DFT results

Within r2SCAN+rVV10, the (10-17) face of SnPTe3 (R-3, no. 148) is found to have a surface energy σ of 0.2 J/m2. The (0 1 0) face of LaMg7Al5 (Imm2, no. 44) was studied in r2SCAN meta-GGA, where its surface energy σ equals 0.8 J/m2. The (1 1 2) face of PrB2C2 (P4/mbm, no. 127) was studied in r2SCAN meta-GGA, where its surface energy σ equals 1.8 J/m2. The (1 0 2) face of ordered Ga0.5Al0.5N (I-42d, no. 122) was studied in r2SCAN+rVV10, where its surface energy σ equals 2.5 J/m2.